With SG4, we obtain for neutral antisite Ti on the Hf sublattice (TiHf) (site 3 of 3) in Hf<sub>3</sub>Ti<sub>2</sub>W<sub>3</sub>C<sub>4</sub> (space group P3m1) (supercell size: 48 atoms) (remark: doubtful: the cells may differ in a second way, such as a distortion that only some of them made, so their differences needn't come from the stated change) an electronic DOS in a window of about ±0.4 eV centered on the Fermi energy of 0.741 states/eV per atom.
Calculations on the (0001) palladium surface (space group R-3m) (slab thickness = 4.5 Å) with WC yield an electronic DOS in a window of about ±0.2 eV centered on the Fermi energy of 2.344 states/eV per atom.
Calculations on SnPb<sub>5</sub>SeTe<sub>3</sub>S<sub>2</sub> (space group Pm) with r²SCAN yield a mean atomic volume of 32 Å³/atom.
Calculations on the (10-11) MoPd<sub>4</sub> surface (space group R-3m) (slab thickness = 7.1 Å) with PBEsol (remark: doubtful) yield an electronic DOS in a window of about ±0.2 eV centered on the Fermi energy of 1.481 states/eV per atom.
Calculations on the (110) surface of CaInAs (space group P4/nmm) (11.7 Å film) with LDA (remark: doubtful: it includes the strain energy of another functional's geometry) yield a γ<sub>surf</sub> of 0.5 J/m^2.
Calculations on Ba<sub>4</sub>Hf<sub>2</sub>ZrTiS<sub>12</sub> (space group I4mm) with TM yield a hole effective mass (harmonic mean over directions) of 0.599 mₑ.
With SevenNet-l3i5 (machine-learned potential), we obtain for P at the O position (PO) (site 1 of 2) in La<sub>3</sub>YO<sub>6</sub> (space group R-3) (on 1 of 24 sublattice sites) a substitution energy E<sub>sub</sub> of 6.1 eV.
With PBEsol, we obtain for Zn at the As position (ZnAs) (9-fold site) in CaPd<sub>6</sub>As<sub>4</sub> (space group P-6m2) (on 1 of 12 sublattice sites) an electronic DOS in a window of about ±0.4 eV centered on the Fermi energy of 0.483 states/eV per atom.
Calculations on Ga<sub>6</sub>Te<sub>4</sub>SeS (space group Cm) with MACE-MPA-0+D3(BJ) (machine-learned potential) yield a modulus of rigidity (Hill average) of 13.36 GPa, a VRH Young's modulus of 33.56 GPa and a Poisson's ratio (Voigt–Reuss–Hill average) of 0.256.
With HSE06, we obtain for Zr6C3N2 (space group C2/m) an electronic DOS in a window of about ±0.4 eV centered on the Fermi energy of 0.260 states/eV per atom.
With LDA, we obtain for the neutral S vacancy (VS) in Zr<sub>2</sub>CuS<sub>4</sub> (space group I4<sub>1</sub>/amd) (supercell size: 28 atoms) an electronic DOS in a window of about ±0.4 eV centered on the Fermi energy of 0.444 states/eV per atom.
Calculations on a neutral Pt vacancy (site 2 of 3) in Ca2Pt4ZnSi3 (space group P-4m2) (40-atom cell) with r²SCAN yield an average outward movement of the atoms coordinating the defect site of -0.040 Å and a maximum host-atom displacement of 0.093 Å.
With MVS, we obtain for V8Mo (space group I4/mmm) an electronic DOS in a window of about ±0.2 eV centered on the Fermi energy of 1.403 states/eV per atom.
With PBEsol, we obtain for BaMg2Ge2 (space group I4/mmm) an electronic DOS in a window of about ±0.4 eV centered on the Fermi energy of 0.356 states/eV per atom.
Calculations on Zn substituting for Ga (site 4 of 7) in Ga7AlN6As2 (space group P3m1) (1 in 21) with r²SCAN yield an electronic DOS in a window of about ±0.4 eV centered on the Fermi energy of 0.080 states/eV per atom.
Calculations on At<sub>2</sub>Br<sub>5</sub>Cl (space group Cm) with SCAN+rVV10 yield a hole effective mass (harmonic mean over directions) of 1.330 mₑ and an alloy formation enthalpy from the Cmc21 parent compounds AtCl<sub>3</sub> and AtBr<sub>3</sub> of -2.369 meV atom⁻¹.
Calculations on the (100) surface of Pd2NiF8 (space group C2/m) (8.9 Å film) with WC (remark: not the ground state; doubtful) yield a spin polarization near E<sub>F</sub> of -30.07 %.
Calculations on a sheet of MoSSe (space group Pnnm) (1 layer) with rVV10 yield a formation enthalpy of -0.7 eV/atom.
With PBEsol, we obtain for Zn at the Fe position (ZnFe) in La<sub>2</sub>FeAlO<sub>6</sub> (space group I4/m) (on 1 of 4 sublattice sites) (remark: not the ground state) a net spin magnetic moment per cell of 14 Bohr magnetons and a max. atomic spin moment m<sub>s</sub> of 3.797 Bohr magnetons.
Calculations on scandium sesquitelluride (space group R-3c) with r²SCAN yield a C<sub>33</sub> of 87.17 GPa, a C<sub>44</sub> of 33.26 GPa, a Poisson's ratio (Voigt–Reuss–Hill average) of 0.283, a polycrystalline P-wave velocity of 4.113 km s⁻¹, a transverse acoustic velocity v<sub>T</sub> in polycrystalline form of 2.262 km s⁻¹ and a Debye temperature derived from elastic moduli of 240.2 K.
With HSE06, we obtain for Ga at the Sn position (GaSn) (site 3 of 4) in MgLa<sub>2</sub>Sn<sub>9</sub> (space group P4/mmm) (on 1 of 18 sublattice sites) (remark: doubtful: it includes the strain energy of another functional's geometry) a substitution energy E<sub>sub</sub> of 0.1 eV.
With optB88-vdW, we obtain for the neutral Sn self-interstitial (Sn<sub>i</sub>) in Sr<sub>2</sub>PdNi<sub>3</sub>Sn<sub>4</sub> (space group P-4m2) (supercell size: 30 atoms) an electronic DOS in a window of about ±0.4 eV centered on the Fermi energy of 0.554 states/eV per atom.
With PBEsol, we obtain for the (11-20) surface of Y2ZnGa3 (space group P3m1) (6.5 Å film) a γ<sub>surf</sub> of 1.4 J/m^2.
With HSEsol, we obtain for the (110) Au<sub>4</sub>Si surface (space group I-42m) (slab thickness = 4.0 Å) (remark: doubtful: it includes the strain energy of another functional's geometry) a γ<sub>surf</sub> of 1.0 J/m^2.